Calculated properties

| formula | symmetry | theory | modulus of rigidity (Hill average) [GPa] | E_Hill [GPa] | elastic tensor component C11 [GPa] | elastic tensor component C12 [GPa] | elastic tensor component C13 [GPa] | elastic tensor component C33 [GPa] |
|---|---|---|---|---|---|---|---|---|
| Hf2 Mo1 N4 Ti1 | R3m | PET-OMAD-S (machine-learned potential) | 111.0 | 289.8 | 381.9 | 162.3 | 199.5 | 347.3 |
| ordered In0.5Ga0.5Te | P6_3mc | PBE+D3(BJ) | 14.83 | 37.00 | 59.34 | 17.34 | 10.18 | 35.10 |